## La₂Ni₂GeSi (P6̄m2), neutral missing Si atom (v_Si), 24-atom cell
r2SCAN+rVV10 results
average DOS within approximately ±0.4 eV of the Fermi level: 0.871 states/eV per atom